Calculated properties

hybrid DFT (HSE06) predicts that Li4Mg3HgAs4 (P-43m) has a calculated E_g (direct) of 1.41 eV.
r²SCAN+rVV10 predicts that Mg(O2)2 (Pna21, no. 33) has a maximum local moment m_max of 0.35 Bohr magnetons, a magnetisation μ_0M of 0.00 T and a ferromagnetic stabilization energy relative to the lowest competing magnetic order of -4.7 meV per magnetic atom.
DFT (r2SCAN) predicts that TiCoH4 (P4/nmm, no. 129) has a density of 4.88 g/cm^3, an energy relative to the most stable decomposition products of 80 meV atom⁻¹, a cohesive energy E_c of 3.32 eV/atom and a DOS(E_F) of 0.09 per eV per atom.
DFT (PBE) gives Hf6O9N2 (P1) an enthalpy of formation of -3.03 eV/atom.